DFT results

Cu2GeTeS2 in Imm2 by a learned potential, harmonic, on a structure that the potential relaxed and DFT didn't → lowest optical phonon at Γ (negative if imaginary) by a learned potential 63 cm⁻¹, highest phonon at Γ without the LO shift by a learned potential 406 cm⁻¹, lowest phonon among the waves that double the cell (negative if imaginary) by a learned potential 40 cm⁻¹, most imaginary phonon (negative, or 0 if there is none) by a learned potential 0 cm⁻¹, top of the phonon spectrum by a learned potential 424 cm⁻¹, mean phonon frequency by a learned potential 184 cm⁻¹
Y2NiF8 in C2/m by a learned potential, harmonic, on a structure that the potential relaxed and DFT didn't → lowest optical phonon at Γ (negative if imaginary) by a learned potential 110 cm⁻¹, highest phonon at Γ without the LO shift by a learned potential 606 cm⁻¹, lowest phonon among the waves that double the cell (negative if imaginary) by a learned potential -58 cm⁻¹, most imaginary phonon (negative, or 0 if there is none) by a learned potential -58 cm⁻¹, top of the phonon spectrum by a learned potential 642 cm⁻¹
Al31WO48 in R3, element: W by a learned potential, harmonic, on a structure that the potential relaxed and DFT didn't → lowest optical phonon at Γ (negative if imaginary) by a learned potential 147 cm⁻¹, highest phonon at Γ without the LO shift by a learned potential 857 cm⁻¹, lowest phonon among the waves that double the cell (negative if imaginary) by a learned potential 104 cm⁻¹, most imaginary phonon (negative, or 0 if there is none) by a learned potential 0 cm⁻¹, top of the phonon spectrum by a learned potential 887 cm⁻¹, mean phonon frequency by a learned potential 502 cm⁻¹
Ca2V2O7 in C2/m by a learned potential, harmonic, on a structure that the potential relaxed and DFT didn't → lowest optical phonon at Γ (negative if imaginary) by a learned potential 110 cm⁻¹, highest phonon at Γ without the LO shift by a learned potential 930 cm⁻¹, lowest phonon among the waves that double the cell (negative if imaginary) by a learned potential 52 cm⁻¹, most imaginary phonon (negative, or 0 if there is none) by a learned potential 0 cm⁻¹, top of the phonon spectrum by a learned potential 1013 cm⁻¹, mean phonon frequency by a learned potential 385 cm⁻¹
Ca2PN3 in Cmce by a learned potential, harmonic, on a structure that the potential relaxed and DFT didn't → lowest optical phonon at Γ (negative if imaginary) by a learned potential 111 cm⁻¹, highest phonon at Γ without the LO shift by a learned potential 1141 cm⁻¹, lowest phonon among the waves that double the cell (negative if imaginary) by a learned potential 64 cm⁻¹, most imaginary phonon (negative, or 0 if there is none) by a learned potential 0 cm⁻¹, top of the phonon spectrum by a learned potential 1153 cm⁻¹, mean phonon frequency by a learned potential 450 cm⁻¹
Ti(CO3)2 in P21/c by a learned potential, harmonic, on a structure that the potential relaxed and DFT didn't → lowest optical phonon at Γ (negative if imaginary) by a learned potential 17 cm⁻¹, highest phonon at Γ without the LO shift by a learned potential 1635 cm⁻¹, lowest phonon among the waves that double the cell (negative if imaginary) by a learned potential 48 cm⁻¹, most imaginary phonon (negative, or 0 if there is none) by a learned potential 0 cm⁻¹, top of the phonon spectrum by a learned potential 1722 cm⁻¹, mean phonon frequency by a learned potential 609 cm⁻¹
SrGa2Br6 in P42/m by a learned potential, harmonic, on a structure that the potential relaxed and DFT didn't → lowest optical phonon at Γ (negative if imaginary) by a learned potential 21 cm⁻¹, highest phonon at Γ without the LO shift by a learned potential 325 cm⁻¹, lowest phonon among the waves that double the cell (negative if imaginary) by a learned potential 6 cm⁻¹, most imaginary phonon (negative, or 0 if there is none) by a learned potential 0 cm⁻¹, top of the phonon spectrum by a learned potential 326 cm⁻¹, mean phonon frequency by a learned potential 120 cm⁻¹
Sc8SnSi7O28 in Cm by a learned potential, harmonic, on a structure that the potential relaxed and DFT didn't → lowest optical phonon at Γ (negative if imaginary) by a learned potential -47 cm⁻¹, highest phonon at Γ without the LO shift by a learned potential 1204 cm⁻¹, lowest phonon among the waves that double the cell (negative if imaginary) by a learned potential -49 cm⁻¹, most imaginary phonon (negative, or 0 if there is none) by a learned potential -49 cm⁻¹, top of the phonon spectrum by a learned potential 1242 cm⁻¹
ScNb(PO4)2(SO4) in Cc by a learned potential, harmonic, on a structure that the potential relaxed and DFT didn't → lowest optical phonon at Γ (negative if imaginary) by a learned potential 24 cm⁻¹, highest phonon at Γ without the LO shift by a learned potential 1367 cm⁻¹, lowest phonon among the waves that double the cell (negative if imaginary) by a learned potential 7 cm⁻¹, most imaginary phonon (negative, or 0 if there is none) by a learned potential 0 cm⁻¹, top of the phonon spectrum by a learned potential 1367 cm⁻¹, mean phonon frequency by a learned potential 518 cm⁻¹
Sr2Cu2HfS5 in C2/m by a learned potential, harmonic, on a structure that the potential relaxed and DFT didn't → lowest optical phonon at Γ (negative if imaginary) by a learned potential 40 cm⁻¹, highest phonon at Γ without the LO shift by a learned potential 348 cm⁻¹, lowest phonon among the waves that double the cell (negative if imaginary) by a learned potential 33 cm⁻¹, most imaginary phonon (negative, or 0 if there is none) by a learned potential 0 cm⁻¹, top of the phonon spectrum by a learned potential 354 cm⁻¹, mean phonon frequency by a learned potential 181 cm⁻¹
NaIn7Si4F24 in P-43m by a learned potential, harmonic, on a structure that the potential relaxed and DFT didn't → lowest optical phonon at Γ (negative if imaginary) by a learned potential -71 cm⁻¹, highest phonon at Γ without the LO shift by a learned potential 771 cm⁻¹, lowest phonon among the waves that double the cell (negative if imaginary) by a learned potential -70 cm⁻¹, most imaginary phonon (negative, or 0 if there is none) by a learned potential -71 cm⁻¹, top of the phonon spectrum by a learned potential 792 cm⁻¹
LiSi3P3 in Pbam by a learned potential, harmonic, on a structure that the potential relaxed and DFT didn't → lowest optical phonon at Γ (negative if imaginary) by a learned potential 42 cm⁻¹, highest phonon at Γ without the LO shift by a learned potential 535 cm⁻¹, lowest phonon among the waves that double the cell (negative if imaginary) by a learned potential 28 cm⁻¹, most imaginary phonon (negative, or 0 if there is none) by a learned potential 0 cm⁻¹, top of the phonon spectrum by a learned potential 538 cm⁻¹, mean phonon frequency by a learned potential 305 cm⁻¹
spinel TiS2 by a learned potential, harmonic, on a structure that the potential relaxed and DFT didn't → lowest optical phonon at Γ (negative if imaginary) by a learned potential -118 cm⁻¹, highest phonon at Γ without the LO shift by a learned potential 396 cm⁻¹, lowest phonon among the waves that double the cell (negative if imaginary) by a learned potential -82 cm⁻¹, most imaginary phonon (negative, or 0 if there is none) by a learned potential -118 cm⁻¹, top of the phonon spectrum by a learned potential 399 cm⁻¹
Zn24Ga24PO24N23 in Cm by a learned potential, harmonic, on a structure that the potential relaxed and DFT didn't → lowest optical phonon at Γ (negative if imaginary) by a learned potential 87 cm⁻¹, highest phonon at Γ without the LO shift by a learned potential 750 cm⁻¹, lowest phonon among the waves that double the cell (negative if imaginary) by a learned potential 73 cm⁻¹, most imaginary phonon (negative, or 0 if there is none) by a learned potential 0 cm⁻¹, top of the phonon spectrum by a learned potential 777 cm⁻¹, mean phonon frequency by a learned potential 369 cm⁻¹
Bi3Ge6MoO18 in P3 by a learned potential, harmonic, on a structure that the potential relaxed and DFT didn't → lowest optical phonon at Γ (negative if imaginary) by a learned potential 61 cm⁻¹, highest phonon at Γ without the LO shift by a learned potential 928 cm⁻¹, lowest phonon among the waves that double the cell (negative if imaginary) by a learned potential 27 cm⁻¹, most imaginary phonon (negative, or 0 if there is none) by a learned potential 0 cm⁻¹, top of the phonon spectrum by a learned potential 948 cm⁻¹, mean phonon frequency by a learned potential 381 cm⁻¹
Pb2V3O9 in Cc by a learned potential, harmonic, on a structure that the potential relaxed and DFT didn't → lowest optical phonon at Γ (negative if imaginary) by a learned potential -16 cm⁻¹, highest phonon at Γ without the LO shift by a learned potential 979 cm⁻¹, lowest phonon among the waves that double the cell (negative if imaginary) by a learned potential 15 cm⁻¹, most imaginary phonon (negative, or 0 if there is none) by a learned potential -16 cm⁻¹, top of the phonon spectrum by a learned potential 982 cm⁻¹
KYP2O7 in Cmcm by a learned potential, harmonic, on a structure that the potential relaxed and DFT didn't → lowest optical phonon at Γ (negative if imaginary) by a learned potential 23 cm⁻¹, highest phonon at Γ without the LO shift by a learned potential 1183 cm⁻¹, lowest phonon among the waves that double the cell (negative if imaginary) by a learned potential -18 cm⁻¹, most imaginary phonon (negative, or 0 if there is none) by a learned potential -18 cm⁻¹, top of the phonon spectrum by a learned potential 1287 cm⁻¹
SnSeS in P21/c by a learned potential, harmonic, on a structure that the potential relaxed and DFT didn't → lowest optical phonon at Γ (negative if imaginary) by a learned potential 40 cm⁻¹, highest phonon at Γ without the LO shift by a learned potential 377 cm⁻¹, lowest phonon among the waves that double the cell (negative if imaginary) by a learned potential 22 cm⁻¹, most imaginary phonon (negative, or 0 if there is none) by a learned potential 0 cm⁻¹, top of the phonon spectrum by a learned potential 378 cm⁻¹, mean phonon frequency by a learned potential 172 cm⁻¹
La4YTe7 in C2/m by a learned potential, harmonic, on a structure that the potential relaxed and DFT didn't → lowest optical phonon at Γ (negative if imaginary) by a learned potential 8 cm⁻¹, highest phonon at Γ without the LO shift by a learned potential 183 cm⁻¹, lowest phonon among the waves that double the cell (negative if imaginary) by a learned potential -9 cm⁻¹, most imaginary phonon (negative, or 0 if there is none) by a learned potential -9 cm⁻¹, top of the phonon spectrum by a learned potential 187 cm⁻¹
LiNbO3-type MgSnO3 by a learned potential, harmonic, on a structure that the potential relaxed and DFT didn't → lowest optical phonon at Γ (negative if imaginary) by a learned potential 201 cm⁻¹, highest phonon at Γ without the LO shift by a learned potential 733 cm⁻¹, lowest phonon among the waves that double the cell (negative if imaginary) by a learned potential 122 cm⁻¹, most imaginary phonon (negative, or 0 if there is none) by a learned potential 0 cm⁻¹, top of the phonon spectrum by a learned potential 795 cm⁻¹, mean phonon frequency by a learned potential 398 cm⁻¹